DFT results

crystal & symmetry & system & functional & remark & result \\
\hline
WMo2Ge6 & #71 & - & LDA & - & electronic density of states near the Fermi level (within about 0.2 eV) 0.252 states/eV per atom \\
ordered Mg2.5Zn0.5Cu2 & #123 & (110) surface, 8.8 Å film & WC & doubtful: it includes the strain energy of another functional's geometry & surface formation energy 1.19 J/m² \\
ScInCrWO8 & #156 & - & r2SCAN & - & formation energy from the elements -2.27 eV atom⁻¹ \\
KLiO & #64 & (001) surface, 6.4 Å film & PBEsol & - & surface formation energy 0.77 J/m² \\
PtNi3O6 & #146 & Co_Ni (site 3 of 3), 1 in 12 & r2SCAN & - & substitutional energy -0.06 eV \\
CdZn3S3Se & Amm2 & neutral Zn-on-Cd antisite, 32-atom cell & HSE06 & - & calculated widest band gap in the vicinity of the Fermi level 2.283 eV; calculated energy gap between occupied and unoccupied states 2.283 eV \\
TaNbWMo & - & (110) slab, about 9 Å thick, with Ru for the outermost Mo & HSE06 & - & electronic density of states near the Fermi level (within about 0.2 eV) 0.583 states/eV per atom \\
PtSeTe & #156 & Va_Se⁰ (site 4 of 5), 45-atom cell, from the pure elements & r2SCAN & doubtful: it includes the strain energy of another functional's geometry & defect formation enthalpy ΔH_f 1.59 eV \\
Ti3Sb & #221 & - & PBEsol & - & electronic density of states near the Fermi level (within about 0.2 eV) 1.461 states/eV per atom; Fermi-surface average of v_F 2.350 10⁵ m/s \\
GaSBr & Pmn21 & sheet, 1 layer & LDA & - & formation energy from the elements -0.96 eV atom⁻¹ \\
Cd4ZnSe2Te3 & #44 & (010) surface, 4.4 Å film & r2SCAN & - & ionization potential (IP) 5.61 eV \\
Be3ZnSe4 & #215 & I_Se, 1 in 32 & MACE-MPA-0 (machine-learned potential) & - & substitutional energy 1.25 eV \\
TaPt4 & #87 & (101) surface, 13.3 Å film & HISS & - & electronic density of states near the Fermi level (within about 0.2 eV) 0.447 states/eV per atom \\
Zr3GeO & #63 & - & LDA & - & electronic density of states near the Fermi level (within about 0.2 eV) 0.406 states/eV per atom \\
AuGa2Se4 & #111 & Ga_Au⁰, 28-atom cell & r2SCAN & - & average nearest-neighbor outward relaxation at the defect site -0.122 angstrom; largest atomic shift in the host crystal 0.172 angstrom \\
Mg2HgZnTe4 & P3m1 & (11-20) surface, 6.7 Å film & HSEsol & - & EA 3.42 eV \\